DFT results

Task: estimate the revPBE result for MgCdZnO₃ (magnesium cadmium zinc oxide) in #156.
Answer: elastic stiffness c13 76.06 GPa, elastic stiffness c33 204.0 GPa and elastic stiffness c44 22.84 GPa

Q: What does LDA give for Li2Zn in P6/mmm?
A: The elastic stiffness c13 is 11.84 GPa, the elastic stiffness c33 is 114.8 GPa, the elastic stiffness c44 is 11.76 GPa, the Poisson's ratio (Voigt–Reuss–Hill average) is 0.262, the longitudinal acoustic velocity (polycrystalline average) is 4.623 km/s and the transverse elastic wave velocity in the polycrystal is 2.627 km/s.

Q: What does PBEsol give for CdPdO₂ (cadmium palladium oxide) in #123?
A: The elastic stiffness c13 is 82.43 GPa, the elastic stiffness c33 is 150.8 GPa, the elastic stiffness c44 is 10.37 GPa and the Poisson's ratio (Voigt–Reuss–Hill average) is 0.402.

Q: What does PBE give for ordered Hf₀.₅Ti₀.₅N in #123 (lattice parameters set to HfZrN₂ values)?
A: The elastic stiffness c13 is 82.78 GPa, the elastic stiffness c33 is 348.2 GPa, the elastic stiffness c44 is 125.2 GPa, the Poisson's ratio (Voigt–Reuss–Hill average) is 0.198, the longitudinal acoustic velocity (polycrystalline average) is 6.196 km/s and the transverse elastic wave velocity in the polycrystal is 3.804 km/s.

Q: What does PBE give for Zr8O13 in R-3?
A: The elastic stiffness c13 is 106.0 GPa, the elastic stiffness c33 is 202.8 GPa, the elastic stiffness c44 is 77.85 GPa, the Poisson's ratio (Voigt–Reuss–Hill average) is 0.316, the longitudinal acoustic velocity (polycrystalline average) is 6.658 km/s and the transverse elastic wave velocity in the polycrystal is 3.450 km/s.

Q: What does LDA give for YAlN₂ (yttrium aluminum nitride) in #166?
A: The elastic stiffness c13 is 102.0 GPa, the elastic stiffness c33 is 434.2 GPa and the elastic stiffness c44 is 112.7 GPa.

Q: What does LDA give for intermetallic AgCd in #123?
A: The elastic stiffness c13 is 111.7 GPa, the elastic stiffness c33 is 117.6 GPa, the elastic stiffness c44 is 61.51 GPa, the Poisson's ratio (Voigt–Reuss–Hill average) is 0.404, the longitudinal acoustic velocity (polycrystalline average) is 3.684 km/s and the transverse elastic wave velocity in the polycrystal is 1.476 km/s.

Task: estimate the AM05 result for Al₃As₂Sb in #119.
Answer: elastic stiffness c13 47.13 GPa, elastic stiffness c33 94.41 GPa, elastic stiffness c44 44.80 GPa, Poisson's ratio (Voigt–Reuss–Hill average) 0.265, hardness (Vickers, empirical estimate) 5.349 GPa and longitudinal acoustic velocity (polycrystalline average) 5.329 km/s